{"formula": "tetragonal ordered Hg0.5Zn0.5Te", "sg": "I-42d", "xc": "r2SCAN+rVV10", "calculated smallest direct gap [eV]": 0.59}
{"formula": "orthorhombic Tm2Zr5Nb", "sg": "Amm2", "xc": "r2SCAN", "mean atomic volume [Å³ per atom]": 24.0}